Task: estimate the PBEsol result for GeSiN2O in Cc (+2% uniaxial strain along [010], other dimensions held).
Answer: energy relative to the unstrained cell 2.637 meV/atom and uniaxial stress, positive in tension 3.693 GPa

Task: estimate the PET-OMAD-S+D3(BJ) (machine-learned potential) result for CsPbCl2Br perovskite in P4/mmm ((100) plane strained biaxially by -1.2%).
Answer: energy relative to the unstrained cell 2.268 meV/atom and mean in-plane stress, positive in tension -0.878 GPa

Q: What does Tersoff (force field) give for 4H-silicon carbide in P6_3mc (-0.8% [0001] uniaxial strain)?
A: The energy relative to the unstrained cell is 1.107 meV/atom and the uniaxial stress, positive in tension is -4.297 GPa.

Task: estimate the PBEsol result for monoclinic SrHfNi4Si4 in C2/m ((010) plane strained biaxially by -3%) (remark: doubtful).
Answer: energy relative to the unstrained cell 23.30 meV/atom

Task: estimate the PET-MAD-S 1.6 (machine-learned potential) result for monoclinic ScTi4TaGa8 in C2/m (-3% uniaxial deformation along [001], cell otherwise fixed).
Answer: energy relative to the unstrained cell 9.016 meV/atom and uniaxial stress, positive in tension -6.095 GPa

Task: estimate the MACE-MPA-0 (machine-learned potential) result for orthorhombic WRuIr2O8 in Cmmm (biaxially strained by -3% in the (100) plane, cell otherwise fixed).
Answer: energy relative to the unstrained cell 41.62 meV/atom and mean in-plane stress, positive in tension -21.45 GPa

Q: What does PET-MAD-S 1.6 (machine-learned potential) give for orthorhombic Ni2GeSi in Pmn2_1 ((001) plane strained biaxially by -1.5%)?
A: The energy relative to the unstrained cell is 4.070 meV/atom and the mean in-plane stress, positive in tension is -3.529 GPa.

Task: estimate the PBEsol result for B1 yttrium nitride (-4.5% uniaxial deformation along [110], cell otherwise fixed).
Answer: energy relative to the unstrained cell 33.63 meV/atom and uniaxial stress, positive in tension -17.37 GPa

Q: What does PBE give for a sheet of ZnIn2S4 (+3% uniaxial strain along a shortest lattice vector, other dimensions held)?
A: The energy relative to the unstrained cell is 5.348 meV/atom and the uniaxial stress, positive in tension is 2.858 N/m.

Task: estimate the LDA result for columbite titanium dioxide (-1% [001] uniaxial strain).
Answer: energy relative to the unstrained cell 0.918 meV/atom and uniaxial stress, positive in tension -2.695 GPa

Task: estimate the PBE+D3 result for anatase-type SnO2 in I41/amd (+3% uniaxial strain along [001]).
Answer: energy relative to the unstrained cell 4.551 meV/atom and uniaxial stress, positive in tension 3.565 GPa

Q: What does PBEsol give for orthorhombic In2GaAlSb4 in Pmm2 (+3% uniaxial deformation along [010], cell otherwise fixed)?
A: The energy relative to the unstrained cell is 6.301 meV/atom and the uniaxial stress, positive in tension is 2.212 GPa.

Task: estimate the PBEsol result for monoclinic PbCdTe2 in C2/m ((001) plane strained biaxially by -1.5%).
Answer: energy relative to the unstrained cell 3.472 meV/atom and mean in-plane stress, positive in tension -1.222 GPa

Task: estimate the PBE result for marcasite iron disulfide ((001) plane strained biaxially by +1%).
Answer: energy relative to the unstrained cell 2.636 meV/atom and mean in-plane stress, positive in tension 3.240 GPa

Task: estimate the r²SCAN result for trigonal MgHg2SeTe2 in P3m1 ([0001], [11-20] shear strain component = +1.5%).
Answer: energy relative to the unstrained cell 0.277 meV/atom and shear stress 0.179 GPa

Q: What does MACE-MPA-0 (machine-learned potential) give for gallium antimonide (+3% [111] uniaxial strain)?
A: The energy relative to the unstrained cell is 7.085 meV/atom and the uniaxial stress, positive in tension is 2.529 GPa.